{"compound": "4H-SiC", "system": "interstitial carbon complexed with a magnesium-for-silicon substitution (C_i–Mg_Si), on the quasi-cubic site of Si, net spin 0 μB at charge 0 and 1 μB at charge -1", "method": "r2SCAN meta-GGA", "remark": "this method missed its lab check", "(−/0) CTL above the VBM [eV]": 1.52, "(−/0) CTL below the CBM [eV]": 1.09}
{"compound": "ZB GaAs", "system": "iridium-for-gallium substitution (IrGa), in its lowest form at each charge", "method": "r2SCAN meta-GGA", "remark": "the spin is unsure", "(0/+) CTL above the VBM [eV]": 0.40, "shift per unit pressure of the (+1/0) defect level measured from the valence band edge, ET − EV [meV/GPa]": -4, "pressure coefficient of the energy separation from the (+1/0) level up to the CBM [meV/GPa]": 114}